First-principles data

According to RPBE at r2SCAN's lattice, V_As–B_Ga in cubic gallium arsenide (charge +1, Cs symmetry, local vibrational mode: the 3rd highest of 3) has a harmonic vibrational frequency (64-site supercell, single k-point) of 336 cm^-1.
At the LAK on r2SCAN geometries level, an H atom (of a hydroxyl; nearest O at 1.022 and 1.49 Å; its O has In at 2.18 Å (which has 6 O), In at 2.20 Å (6 O), In at 2.24 Å (6 O)) at interstitial H (charge +1; as a hydroxyl; nearest metals In at 2.4 Å, In at 2.4 Å, In at 2.8 Å, In at 2.9 Å and In at 2.9 Å) in a-In-Ga-O (cation ratio In:Ga = 3:1) (remark: such values missed their lab check, which had only other elements; a learned potential made the glass) shows a ²H quadrupole coupling constant C_Q of 0.138 MHz and an asymmetry parameter of the nuclear quadrupole interaction of 0.18.
At the r2SCAN meta-GGA level, a Zn atom (bonded to 4 O; 3.95 Å from the defect) at two interstitial H from a split H2 (charge 0; as one H on metal and a hydroxyl; the metals nearest to either H are Zn at 1.7 Å, Zn at 1.7 Å, Zn at 2.3 Å, Zn at 2.4 Å and Zn at 2.6 Å) in a-In-Zn-O (cation ratio In:Zn = 1:5) (remark: not checked against measurements; a learned potential made the glass; with the core hole its sign may differ) shows an initial-state zinc 1s core-electron binding energy minus its mean value in the film without defects of -0.02 eV and a Zn 1s BE shift (initial state only, same atom, defective minus pristine) of -0.07 eV.
At the ωB97X-D3(BJ) level, the gas-phase silylation Co(tmeda)Cl2 + SiH2Cl2 → Co(SiHCl2)(tmeda)Cl + HCl (tmeda: tetramethylethylenediamine) shows a Co–Si internuclear separation for the new bond in the first-listed product of 2.39 Å, a Mayer bond index for the Co-Si bond formed in the first product of 0.88, a Hirshfeld charge of Co in the first product of 0.18 e, a H-Cl distance (new bond, second product) of 1.28 Å and a Mayer bond order of the second product's new hydrogen–chlorine bond of 0.99.
At the harmonic transition-state theory on rev-vdW-DF2 level, the reaction AlCl3* → AlCl2* + Cl* on Al-terminated RuAl(100) precovered with 1.9 PF3 per nm² (in-plane cell area 1.07 nm²) (remark: this method missed its lab check on clean surfaces' barriers; may be too fast, as any rise to the separated fragments isn't counted) shows a log10 k_fwd (s⁻¹) at 200 °C of 7.6, a log10 k_fwd (s⁻¹) at 300 °C of 8.5, a log10 k_fwd (s⁻¹) at 400 °C of 9.2 and a base-10 logarithm of the reaction probability per incident gas molecule at 300 °C, if not blocked by the layer of 0.0.
According to rev-vdW-DF2, subsurface interstitial Cl under the Si-terminated TaSi2(10-12) surface (1.0 Cl atoms/nm², most stable site up to 2.15 Å deep) (remark: a host atom moved far off its site; metastable, as a structure with a displaced host atom lies over 1 eV lower) has a frequency ν of the softest of the three localized Cl modes with the host held fixed of 147 cm^-1, a middle of three vibrational eigenfrequencies with only the Cl atom free to move of 315 cm^-1 and a frequency ν of the stiffest of the three localized Cl modes with the host held fixed of 423 cm^-1.
According to r2SCAN meta-GGA, C_i–Te_Si in c-silicon (net spin moment: 1 μB for charge +1, 0 μB for charge 0) (remark: such values missed their lab check) has a reorganisation energy λ for q = +1, starting at the q = 0 equilibrium geometry of 0.08 eV, a dimensionless Huang–Rhys coupling constant S for the defect relaxing in charge state +1 from its charge 0 geometry of 3.1, an effective harmonic phonon energy of the q = +1 potential energy curve in the +1/0 configuration coordinate diagram of 26 meV, a reorganisation energy λ for q = 0, starting at the q = +1 equilibrium geometry of 0.08 eV, a dimensionless Huang–Rhys coupling constant S for the defect relaxing in charge state 0 from its charge +1 geometry of 3.0 and an effective harmonic phonon energy of the q = 0 potential energy curve in the +1/0 configuration coordinate diagram of 25 meV.
At the HSE06 hybrid DFT level, an N vacancy close to the Si3N4/Al0.25Ga0.75N interface for the two polar orientations of Al0.25Ga0.75N (3.9 Å into the Al0.25Ga0.75N from interface 1, the metal face, (0001), of Al0.25Ga0.75N against Si3N4, at a site bonded to 4 Ga, Fermi level at the VBM of Al0.25Ga0.75N, against N2 molecules) (remark: one site in one model; not checked against measurements) shows an E_form(q = +3) of -0.46 eV, an E_form(q = +2) of 0.23 eV, an E_form(q = +1) of 0.81 eV, an E_form(q = 0) of 3.83 eV and an E_form(q = -1) of 7.11 eV.
According to r2SCAN+rVV10, the etch step (*O)2SiF2 + NF3(g) → (*O)SiF3 + *ONF2 (NF3 breaking the Si-O back bond) on non-crystalline SiO2 bearing 4.1 fluorine atoms per nm² (at the Si atom initially bonded to two F (1.56, 1.58 Å) and two O (1.60, 1.61 Å), 1.61 Å bond cleaved, 1.45 nm² surface cell) (remark: not checked against measurements; one patch of a glass that a learned potential made; one site of one small amorphous model; the surface is metastable, as it has a lower form) has a binding energy of the reactant to the surface (negative if bound) of -0.32 eV, a reaction energy from separated reactants to product of -0.29 eV and a reaction energy from separated reactants to product at the most favorable site found of -0.43 eV.
According to HSE06 on r2SCAN geometries, an In atom (bonded to 6 O; 3.78 Å from the defect) at an O vacancy holding two H (charge 0; as two H on metals; the missing O was bonded to 2 In and 2 Zn; nearest metals Zn at 1.9 Å, In at 2.4 Å, Zn at 2.6 Å, In at 2.8 Å and Zn at 3.0 Å) in amorphous In-Zn oxide (In:Zn = 1:2) (remark: such values missed their lab check, which had only other elements; a learned potential made the glass) has a ¹¹⁵In NQCC (C_Q) of -184 MHz.
At the HSE06 hybrid DFT level, a near-interface O vacancy complexed with 2 F atoms at a-Al2O3/β-Ga2O3(-201) (distance from interface 2 into the amorphous Al2O3: 0.7 Å) (remark: one site in one model; includes a wider rearrangement of the stack; not checked against measurements) shows a binding energy (positive if bound) relative to 2 separate atoms of interstitial F 4.5 Å into the β-Ga2O3 (Fermi level at the CBM of β-Ga2O3) of 6.01 eV.
At the RPBE on r2SCAN+rVV10 geometries level, a zero-bias junction of w-Al0.86Sc0.14N(0001) with Ta-terminated TaN(111) on both sides (8 cation layers, ordered alloy whose minority cations form zigzag chains, rocksalt TaN pseudomorphic to the film, single ferroelectric domain, abrupt junctions) (remark: the same calculation in HSE06 missed its lab check; an electrode reconstructed) shows an electron barrier height for polarization directed away from the interface of 1.59 eV, a φBn at the interface where P points from the film into the electrode of 1.77 eV, a φBp at the interface where P points from the electrode into the film of 1.91 eV and a Schottky barrier for holes ΦBp (P toward the contact) of 1.73 eV.
At the DFT-LDA level, rock salt Al0.75Sc0.25N with Si on 4.17% of the cation sites and C on 4.17% of the anion sites (stress-free, one quasi-random Al34Sc12Si2C2N46 cell) (remark: the same calculation in r2SCAN+rVV10 missed its lab check) shows a ΔE relative to wurtzite of 100.1 meV per formula unit.
According to RPBE, O diffusion along the coincidence interface of Mo(110) with N-terminated wurtzite AlN(000-1) (matched at 6:5 surface cells, rotated by 19.5°, AlN strained by 1.4% and -0.6%) (remark: the same calculation in r2SCAN missed its lab check; an idealized interface) has an activation enthalpy of diffusion in the [-111] direction, including any defect formation enthalpy of 2.16 eV and an activation enthalpy of diffusion in the [1-12] direction, including any defect formation enthalpy of 2.16 eV.
According to DD-RSH-CAM, the Pt_Y defect in rhombohedral yttrium oxyfluoride (space group #166) (remark: spin-orbit coupling matters here, and is left out; less sure for a partly filled d or f shell; a charge may not be stable; the host's gap may be too wide) has a charge-state transition level (−2/−3) referenced to the VBM of 5.93 eV and a charge-state transition level (−2/−3) under the CBM of 2.60 eV.
At the rev-vdW-DF2 level, atomic P adsorbate on the NiAl(100) surface with Al termination (remark: this method missed its lab check) shows a ΔEf [PH3(g)/H2(g) reference] of -2.01 eV.